First-principles data

formula, symmetry, system, functional, remark, result, observed
trigonal Pt2SSe2Te, P3m1, "2D slab, number of layers: 2", LDA, doubtful, E_vac − EF 5.4 eV, -
rhombohedral Hf5C2N3(100) surface, R-3m, film 5.6 angstroms in thickness, GGA-PBEsol, doubtful: it includes the strain energy of another functional's geometry, specific surface energy 3.9 J m⁻², -
trigonal In2Ga3AlP6, P3m1, -, RPBE+D3, -, calculated largest eigenvalue gap in the neighborhood of the Fermi level 0.843 eV; calculated HOMO-LUMO gap 0.843 eV, -
hexagonal AlCu, P-6m2, -, r²SCAN, -, formation energy -0.1 eV atom⁻¹, AlCu (C2/m): formation enthalpy = -9.5 kcal/mol (298 K)
orthorhombic MgZnO2(010) surface, Pmc21, film 17.0 angstroms in thickness, rigid-ion Morse (force field), -, specific surface energy 1.2 J m⁻², -
monoclinic Zr4CN3, P2/m, -, AM05, -, volume 12 Å^3/atom, -
tetragonal HfZrTi2O8, P422, -, GGA-PBEsol, -, calculated band gap Eg 3.0 eV, -
tetragonal CsSeO4(001) surface, I41/amd, film 7.3 angstroms in thickness, r²SCAN, -, electronic DOS in a window of about ±0.2 eV centered on the Fermi energy 1.365 states/eV per atom, -
BiSbSTe2, R3m, -, PBE+D3(BJ), -, length of lattice vector a 4.205 Å; unit-cell edge length c 28.78 Å; density 6.985 g/cm3; average nearest-neighbor distance 2.940 Å; average layer-to-layer distance 9.592 Å, -
cubic Pd3In(111) surface, Pm-3m, film 9.1 angstroms in thickness, r²SCAN, -, calculated band gap Eg 0.0 eV, -
monoclinic Sc5InAlN7, Cm, "O_i^{0} defect, supercell of 28 atoms", GGA-PBEsol, -, largest host-atom relaxation distance 0.503 Å, -
hexagonal cadmium selenide(10-10) surface, -, film 11.4 angstroms in thickness, HSE06@PBE, -, calculated lowest direct band-gap energy E_dir 1.842 eV, bulk CdSe (P63mc): band gap = 1.7 eV (bulk)